* trigonal Ga2Al3InAs6 (P3m1): HSE06 (remark: doubtful: it includes the strain energy of another functional's geometry) ΔE_mix vs. P3m1 InGa5As6 and P3m1 InAl5As6 0.399 meV atom⁻¹